At the optB88-vdW level, Se substituting for S (next to 5 Cd and 1 Sn) in Cd3SnS4 [P4/mmm] (substituted fraction x = 1/16) shows an average DOS within approximately ±0.4 eV of the Fermi level of 0.129 states/eV per atom.
According to HSE06, the (100) Co3PtPd2 surface [C2/m] (slab thickness = 5.5 Å) has a theoretical bandgap energy of 0.00 eV.
At the r2SCAN+SOC level, a neutral Zn antisite on the Al site (4-fold site) in La2Pd4ZnAl3 [C222] (30-atom supercell) shows an average DOS within approximately ±0.4 eV of the Fermi level of 0.652 states/eV per atom.
According to optB88-vdW, the (010) Pb2CdS2Se surface [P1] (slab thickness = 4.2 Å) (remark: doubtful: it includes the strain energy of another functional's geometry) has a specific surface energy of 0.40 J m-2.
According to HSE06, Cl substituting for F (next to 6 K) in FrK2F3 [P-3m1] (16.7% Cl) has a theoretical maximum gap around the Fermi energy of 5.623 eV and a theoretical energy gap between occupied and unoccupied states of 5.623 eV.
According to PBEsol, Cs substituting for K in KAg2AlF6 [R-3] (1 in 4) has a substitution energy of 0.28 eV.
At the HSE06 level, the (10-10) surface of LiTl2TiCl6 [P-3m1] (11.9 Å film) shows a mean NN distance of 2.584 Å, a slab thickness between the outermost nuclei of 10.03 Å and a min. internuclear distance of 2.366 Å.
According to rev-vdW-DF2, digallium pentatelluride [Cmc21] (remark: doubtful) has a directional harmonic mean hole mass ⟨1/mh*⟩⁻¹ of 0.301 m0.
At the PBEsol level, the (110) MgTiIrAl surface [F-43m] (slab thickness = 8.8 Å) shows a workfunction of 4.02 eV.
According to HSE06, the (11-20) BeZn3S2Se2 surface [R3m] (slab thickness = 5.7 Å) has an electron affinity (EA) of 3.34 eV.
According to r2SCAN+D3(BJ), the (100) orthorhombic perovskite CaVO3 surface (slab thickness = 5.3 Å) (remark: doubtful: it includes the strain energy of another functional's geometry) has a specific surface energy of 1.39 J m-2.
According to r2SCAN, a neutral Nb vacancy (site 1 of 4) in TaNb7N5 [Amm2] (26-atom cell, from the pure elements) has an energy of formation of 2.57 eV.